Computed values

r2SCAN meta-GGA predicts that Si on Al's site in wurtzite AlN (space group P63mc) (charge -1) has a Bader charge of N (mean over 3 atoms 1.8 Å from the defect's centre) of -2.38 e, a Bader charge of Al (mean over 2 atoms 2.5 Å from the defect's centre) of 2.38 e, a Bader charge of N (one atom 2.5 Å from the defect's centre) of -2.30 e, a Bader charge of Al (mean over 2 atoms 2.8 Å from the defect's centre) of 2.40 e, a Bader charge of Al (mean over 2 atoms 3.1 Å from the defect's centre) of 2.40 e and a Bader charge of Al (mean over 2 atoms 3.2 Å from the defect's centre) of 2.40 e.

ωB97M-V/C-PCM//B3LYP-D4 predicts that Si-O bond breaking by OH⁻(aq) in SiO2 modeled as a SiF3-OSiH3 cluster (microsolvated by 3 extra waters, 1 mol/L etchant, associative route) (remark: this method missed its lab check) has a Gibbs energy of the reactant complex relative to the separated reactants (25 °C) of 40.0 kJ/mol, a Gibbs energy of the first intermediate relative to the separated reactants (adduct, 25 °C) of -81.2 kJ/mol, a Gibbs energy of the second transition state relative to the separated reactants (Si-O forms, 25 °C) of -56.9 kJ/mol, a Gibbs energy of the second intermediate relative to the separated reactants (adduct, 25 °C) of -56.1 kJ/mol, a Gibbs energy of the third transition state relative to the separated reactants (2 H transfers, 25 °C) of -15.3 kJ/mol and a Gibbs energy of the third intermediate relative to the separated reactants (adduct, 25 °C) of -36.5 kJ/mol.

r2SCAN meta-GGA gives a Zn atom (bonded to 5 O; 2.48 Å from the defect) at interstitial H (charge +1; as a hydroxyl; nearest metals Zn at 2.5 Å, Ga at 2.6 Å, In at 2.6 Å, Zn at 2.9 Å and In at 3.1 Å) in a-InGaZnO4 cooled at a rate of 270 × 10¹² K/s (remark: such values missed their lab check; a learned potential made the glass) a quadrupole coupling C_Q of ⁶⁷Zn of -7.7 MHz and a field-gradient asymmetry η of 0.30.

HISS predicts that an O vacancy holding one H in amorphous In-Ga oxide (In:Ga = 1:5) (site average) (remark: a learned potential made the glass; not checked against measurements) has a reaction energy per H of filling the vacancy from H2 gas (negative if favourable) (charge 0 when empty and +1 when filled, Fermi level at the conduction band minimum) of 0.23 eV and a reaction energy per H of filling the vacancy from H2 gas (negative if favourable) (charge +2 when empty and +1 when filled, Fermi level at the conduction band minimum) of -1.42 eV.

LAK on r2SCAN geometries gives an O atom (neighbours Ga at 1.89 Å (which has 5 O), In at 2.08 Å (6 O), In at 2.12 Å (6 O); 2.73 Å from the defect) at interstitial H (charge -1; as H on metal; nearest metals In at 1.7 Å, In at 2.4 Å, In at 3.1 Å, Zn at 3.3 Å and Zn at 3.6 Å) in amorphous oxide with a metal composition of In:Ga:Zn = 4:2:3 (remark: such values missed their lab check; a learned potential made the glass; usually not the lowest form at this charge) a quadrupole coupling C_Q of ¹⁷O of 3.14 MHz and a field-gradient asymmetry η of 0.74.

rev-vdW-DF2 gives pseudomorphic Cu on graphene (remark: the same calculation in r2SCAN+rVV10 missed its lab check on wetting) an energy per atom to add monolayer 1 from the unstrained bulk metal (negative if it wets) of 0.76 eV, an energy per atom to add monolayer 2 from the unstrained bulk metal of 0.19 eV, an energy per atom to add monolayer 3 from the unstrained bulk metal of 0.03 eV, a change in surface energy from the first monolayer, against the bulk metal of 2.31 J/m² and a binding energy per atom of the first monolayer against free atoms (positive if bound) of 2.84 eV.

ωB97X-D3(BJ) predicts that gaseous RuF3 (name: ruthenium trifluoride) has a Hirshfeld charge on the Ru atom of 0.84 e, a Hirshfeld charge on each F atom of -0.28 e, a Hirshfeld spin population on the Ru atom of 2.53, a lowest Hirshfeld spin population on one F atom of 0.08 and a highest Hirshfeld spin population on one F atom of 0.19.

r2SCAN meta-GGA gives H on Si's site in FeSi-type RuSi (space group P213) a unpaired electrons (charge -2) of 1, a unpaired electrons (charge -3) of 0.0 and a local moment on the H atom (charge -2, in its PAW sphere) of 0.00 μB.

transition-state theory on optB88-vdW//r2SCAN+rVV10 gives the reaction Hf(NEtMe)4 → C12H31HfN4* + H* (by C-H scission; Hf(NEtMe)4 = tetrakis(ethylmethylamido)hafnium) at a full inhibitor layer of 3-hexyne (bound by hexyne → C6H9* + ½ H2; 3.4 per nm²), less one molecule per cell, on W(110) (clean surface) (supercell area 1.48 nm², p_gas = 10 Pa) (remark: not checked against measurements; with estimated vibrations) a Arrhenius activation energy of the reaction from the adsorbed state (250 °C) of 0.71 eV, a log10 of the rate constant of the reaction from the adsorbed state in s⁻¹ (250 °C) of 2.6, a log10 of the reverse rate constant in s⁻¹ (250 °C) of 1.1 and a log10 of the reaction probability per collision (250 °C) of -7.1.

RPBE + defect scattering theory predicts that tetragonal dihafnium silicide (space group No. 140) (remark: not checked against measurements) has a residual resistivity per at.% of excess Hf (dilute limit, with Si vacancy as the compensating defect) of 31.7 μΩ cm and a residual resistivity per at.% of excess Si (dilute limit, with Si on Hf's site as the compensating defect) of 26.8 μΩ cm.

r2SCAN + SOC gives LuPd2Si2 (space group I4/mmm) (remark: not checked against measurements) a Fermi surface area summed over both spins of 27.5 Å⁻², a mean Fermi velocity of 7.02 ×10⁵ m/s and a density of states at the Fermi level of 0.416 states/(eV atom).

rev-vdW-DF2 with HSE06 band edges predicts that a Zr_Mo center in 3R-molybdenum disulfide (atoms exchanged with reservoirs of the pure elements) (remark: not checked against measurements) has a formation energy with Fermi level in mid gap of -1.08 eV and a most stable charge with Fermi level in mid gap of -2 e.

HSE06-D3(BJ)//r2SCAN+rVV10 with a ωB97M-V cluster correction predicts that the etch step (*O)3SiBr + HCl(g) → (*O)2SiBrCl + *OH (HCl breaking the Si-O back bond) on α-cristobalite SiO2(101) surface with 4.9 single silanols/nm² (1.63 nm² supercell) (remark: not checked against measurements) has an adsorption energy before reaction (negative if bound) of -0.34 eV and a reaction energy (from the separated reactants to the product) of 0.96 eV.

transition-state theory on HSE06-D3(BJ)//r2SCAN+rVV10 predicts that the reaction N-MoCl4* + NH3 → N-MoCl3(NH2)* + HCl (co-reactant's ligand exchange; following N-H* + MoCl5 → N-MoCl4* + HCl; the grafted Mo is bonded to one N of the surface; one surface proton has also moved) on β-Si3N4(0001) surface with 6.0 NH2/nm² and 6.0 NH/nm² (surface cell area 1.50 nm²) (remark: r2SCAN+rVV10 missed its lab check on barriers; the products lie above the transition state) has a log10 of the rate of crossing the barrier in s⁻¹ (from the gas at 1 Torr, per free site, 100 °C) of -3.0, a log10 of the rate of crossing the barrier in s⁻¹ (from the gas at 1 Torr, per free site, 200 °C) of -1.7, a log10 of the rate of crossing the barrier in s⁻¹ (from the gas at 1 Torr, per free site, 300 °C) of -0.8, a log10 of the rate of crossing the barrier in s⁻¹ (from the gas at 1 Torr, per free site, 400 °C) of -0.1, a log10 of the rate constant of crossing the barrier in s⁻¹ (from the adsorbed state, 100 °C) of -2.7 and a log10 of the rate constant of crossing the barrier in s⁻¹ (from the adsorbed state, 200 °C) of 0.8.

r2SCAN+rVV10 predicts that the reaction Mg-O + H2O → Mg-OH + H-O of one molecule with one Mg-O bond in a-CaMgSi2O6 (at one 2.01 Å bond picked as typical, with the attacked Mg bonded to 6 O, and the leaving O to 1 Si, 2 Mg and 1 Ca at angles of 100°, 110° and 126° to the bond, in the product) (remark: a learned potential made the glass; other bonds change too; the attacked bond doesn't fully break) has a Bader charge of the attacked Mg of 1.67 e, a Bader charge of the leaving O of -1.53 e, a Bader charge of the molecule's O of -1.40 e and a Bader charge of the transferred H of 0.64 e.

PBE0-D3(BJ)//ωB97X-D3(BJ) predicts that the pyridine-loss channel leading to CoCl2⁻ in gas-phase DEA to CoCl2·py (py: pyridine) (remark: not checked against measurements) has a thermochemical threshold energy at 0 K of -1.09 eV.

r2SCAN-D4//ωB97X-D3(BJ) gives the gas-phase dissociative ionization e⁻ + GeH2Me → GeH2⁺ (as loosely held pieces) + CH3 + 2 e⁻ (remark: not checked against measurements) a thermochemical threshold energy at 0 K of 11.09 eV.

r2SCAN meta-GGA gives an In atom (bonded to 5 O at 2.09 to 2.34 Å) in amorphous oxide with a metal composition of In:Ga:Zn = 3:1:2 (non-defective cell, melt-quench realization 5) (remark: such values missed their lab check, which had only other elements; a learned potential made the glass; the sign means little, as η is near 1) a quadrupole coupling C_Q of ¹¹⁵In of 172 MHz and a field-gradient asymmetry η of 0.90.

r2SCAN with semicore states predicts that an O atom (bonded to 3 In and 1 Ga at 1.92 to 2.18 Å) in amorphous In-Ga-Zn oxide (In:Ga:Zn = 3:2:1) (defect-free, quenched sample 1) (remark: such values missed their lab check; a learned potential made the glass) has a quadrupole coupling C_Q of ¹⁷O of 2.18 MHz.

HISS predicts that interstitial H near the interface of amorphous Al2O3 on β-Ga2O3(-201) (site in a-Al2O3 at 1.2 Å from interface no. 2, bound to 1 O in the +1 state and to 1 Ga in the -1 state) (remark: one site in one model; shallow levels aren't counted) has a stable charge with the Fermi level at the VBM of β-Ga2O3 of 1 e and a stable charge with the Fermi level at the CBM of β-Ga2O3 of -1 e.

ωB97X-D3(BJ) predicts that gaseous GaMe2(OPh)⁺ (doublet, cation of: dimethyl(phenoxo)gallium) has a Hirshfeld charge on the Ga atom of 0.66 e, a Hirshfeld charge on each methyl ligand of -0.04 e, a Hirshfeld charge on the phenoxo ligand of 0.44 e, a Hirshfeld spin population on the Ga atom of 0.01, a Hirshfeld spin population on each methyl ligand of 0 and a Hirshfeld spin population on the phenoxo ligand of 0.98.

r2SCAN meta-GGA gives F-doped amorphous In-Ga-O (one F_O, In:Ga = 2:1) (O site, original bond lengths Ga–O 1.85 Å, In–O 2.17 Å, In–O 2.18 Å, Ga–O 2.23 Å) (remark: a learned potential made the glass; not checked against measurements; one site in one model) a transition level below conduction band (+1/-1) of -0.99 eV.

PBE0-D3(BJ)//ωB97X-D3(BJ) predicts that the gas-phase dissociative ionization e⁻ + nPrCHO → CH2CH2CHO⁺ (much stretched) + CH3 + 2 e⁻ (parent molecule: butanal) (remark: DFT may falsely share the charge between the ion's pieces) has a thermochemical threshold energy at 0 K of 11.92 eV.

ωB97M-V/SMD//B3LYP-D4 predicts that the aqueous oxidation of the Si-Sn bond of SiF3-SnH3 (a cluster model of SiGeSn) by HO2⁻ (3 further explicit waters, etchant at 1 mol/L, multistep oxidation) (remark: this method missed its lab check) has an electronic energy of the fourth transition state relative to the separated reactants (H transfer) of -111.7 kJ/mol, an electronic energy of the fourth intermediate relative to the separated reactants (with the bond broken and a new group on the center) of -111.3 kJ/mol, an electronic energy of the fifth transition state relative to the separated reactants (H transfer) of -95.6 kJ/mol, an electronic energy of the fifth intermediate relative to the separated reactants (with the bond broken and a new group on the center) of -111.4 kJ/mol, an electronic energy of the sixth transition state relative to the separated reactants (Si-Sn forms) of -91.6 kJ/mol and an electronic energy of the sixth intermediate relative to the separated reactants (adduct) of -110.1 kJ/mol.